DFT results

Calculations on substitutional Ru_Cu at the coincidence boundary between θ-CuAl2 (001) with Al termination and TiN (001) (areal solute density 1/0.72 nm⁻², commensurate 1:4 surface cells, θ = 0°, ε(TiN) = 0.3%, 0.3%) with DFT (r2SCAN) (remark: not checked against measurements; an idealized interface, with no sites tried inside the TiN) yield an E_seg,FS (substitutional site in bulk CuAl2, solute on the CuAl2 fracture surface, negative if favourable) of -0.30 eV.